Simulation summary

Compound  Space group  Functional  Remark  E$_{mix}$ (ref. CaZrSi$_2$O$_7$ and CaZrGe$_2$O$_7$, both C2) [meV per atom]
ZrCaSiGeO$_7$  P1  rigid-ion Morse (force field)  doubtful: the cell and its end members may not have kept one structure  -0.001